{"formula": "KBiHf2O6", "sg": "Amm2", "case": "+4.5% biaxial strain in the (001) plane", "xc": "PET-OMAD-S (machine-learned potential)", "cell volume per atom [A^3/atom]": 14.7}